DFT results

crystal  space group  case  theory  remark  result
Cu2CaSiSSe3  Cm  -  PBEsol  -  Debye characteristic temperature from elastic data 217.2 K; harmonic mean of the directional hole effective masses 0.649 m_e
C6H9N3S2  P2_1  +3% biaxial strain in (001), no Poisson relaxation  OFR2  -  m_e* 2.09 m_e
MoW3S7Se  P3m1  -  GFN1-xTB (tight binding)  doubtful: it relaxed to a cell whose proportions differ from the given one's by over 8%  theoretical band gap 0.4 eV
Ta2PtNiCu2Al2  P-4m2  -  r2SCAN  -  mass density 11.65 g/cm³; mean nearest-neighbor separation 2.616 Å; unit-cell edge length a 4.262 Å; lattice constant c 6.253 Å; mean Ta-site bond distance (CN = 14) 2.818 Å